Computed values

formula & functional & spacing [Å] \\
\hline
Au(111) on a fluorite-type CaF2(110) substrate & r2SCAN+rVV10 & 2.86 \\
Hf(0001) on a scheelite-type LiYF4(101) substrate & r2SCAN+rVV10 & 1.66 \\
Sc(0001) on a fluorite-type CaF2(110) substrate & r2SCAN+rVV10 & 2.37 \\
Os(0001) on a rutile-type SnO2(101) substrate & r2SCAN+rVV10 & 1.81 \\
CoAl(110) on HfO2(111) (baddeleyite structure) & r2SCAN+rVV10 & 1.55 \\
In(101) on a Ga2O3(0001) (corundum type) substrate & r2SCAN+rVV10 & 2.10 \\
Pb(111) on a TaN(110) (rock salt type) substrate & r2SCAN+rVV10 & 2.50 \\
Pd(111) on YAlO3(100) (orthorhombic perovskite structure) & r2SCAN+rVV10 & 1.95 \\
Pb(111) on a calcite-type MgCO3(10−14) substrate & r2SCAN+rVV10 & 3.11 \\
Pt(111) on a Zr-ended orthorhombic perovskite-type SrZrO3(101) substrate & r2SCAN+rVV10 & 2.09 \\
Pd(001) on a zircon-type ScPO4(100) substrate & r2SCAN+rVV10 & 1.97 \\
Rh(111) on a lithiophosphate-type Li3PO4(110) substrate & r2SCAN+rVV10 & 2.21 \\